Computed values

Formula; Symmetry; Case; Theory; Remark; Result; expt.
tetragonal Sr2CuO4(001) slab; I4/mmm; 18.3-Å-thick slab; PBEsol+D3; -; density of electronic states g(E) within roughly 0.2 eV on either side of the Fermi level 0.649 states/eV per atom; -
WC-type MoP(11-20) slab; -; 9.6-Å-thick slab; DFT-PBE; -; density of electronic states g(E) within roughly 0.2 eV on either side of the Fermi level 0.875 states/eV per atom; -
orthorhombic TiPtSi2(010) slab; Pmc21; 6.6-Å-thick slab; DFT-PBE; doubtful; density of electronic states g(E) within roughly 0.2 eV on either side of the Fermi level 0.466 states/eV per atom; -
rhombohedral FePt; R-3m; -; DFT-PBEsol; -; "density of electronic states g(E) within roughly 0.2 eV on either side of the Fermi level 0.768 states/eV per atom; average band velocity magnitude at E_F 4.408 10⁵ m/s; spin polarization around the Fermi energy -50.39 %; maximum spin magnetic moment on a single atom 2.842 μ_B"; FePt (CuAuI type, P4/mmm): ordered moment 2.8 μB (for Fe, 300 K, ordered, moment parallel to c, neutron diffraction)
cubic Ti3Sn(111) slab; Pm-3m; 7.2-Å-thick slab; revPBE; -; density of electronic states g(E) within roughly 0.2 eV on either side of the Fermi level 1.649 states/eV per atom; -
rock-salt ScSb; Fm-3m; (001) surface, 14.7 Å film; RPBE; -; density of electronic states g(E) within roughly 0.2 eV on either side of the Fermi level 0.173 states/eV per atom; -
NbC; -; (001) film, about 9 Å thick, with Cr for the outermost Nb; DFT (LDA); -; "density of electronic states g(E) within roughly 0.2 eV on either side of the Fermi level 0.710 states/eV per atom; spin polarization around the Fermi energy 45.70 %; maximum spin magnetic moment on a single atom 1.355 μ_B"; -
lautite (CuAsS); -; (001) slab, 10.9-Å-thick slab; DFT-PBE; -; density of electronic states g(E) within roughly 0.2 eV on either side of the Fermi level 0.431 states/eV per atom; -
rhombohedral CoAuSi4(11-20) slab; R-3m; 3.9-Å-thick slab; DFT-PBEsol; -; density of electronic states g(E) within roughly 0.2 eV on either side of the Fermi level 0.509 states/eV per atom; -
K; -; thin film exposing the (001) face, ca. 8 Å thick, outermost potassium exchanged for lithium; DFT-PBEsol; doubtful; density of electronic states g(E) within roughly 0.2 eV on either side of the Fermi level 0.923 states/eV per atom; -
costibite (CoSbS); -; (100) slab, 9.1-Å-thick slab; DFT-r2SCAN; -; density of electronic states g(E) within roughly 0.2 eV on either side of the Fermi level 0.579 states/eV per atom; -
tetragonal YRu2P2(100) slab; I4/mmm; 10.0-Å-thick slab; AM05; -; density of electronic states g(E) within roughly 0.2 eV on either side of the Fermi level 0.483 states/eV per atom; -
WTi3C4; R-3m; (11-20) surface, 6.1 Å film; DFT-PBEsol; -; density of electronic states g(E) within roughly 0.2 eV on either side of the Fermi level 0.406 states/eV per atom; -
orthorhombic HfZrNbN3(010) slab; Imm2; 9.0-Å-thick slab; DFT-PBE; doubtful; density of electronic states g(E) within roughly 0.2 eV on either side of the Fermi level 0.401 states/eV per atom; -
orthorhombic Ru2P(010) slab; Pnma; 3.8-Å-thick slab; DFT-PBE; -; density of electronic states g(E) within roughly 0.2 eV on either side of the Fermi level 1.255 states/eV per atom; -
Ni3Al4; C2/m; (001) surface, 9.1 Å film; DFT-PBE; doubtful; density of electronic states g(E) within roughly 0.2 eV on either side of the Fermi level 0.558 states/eV per atom; -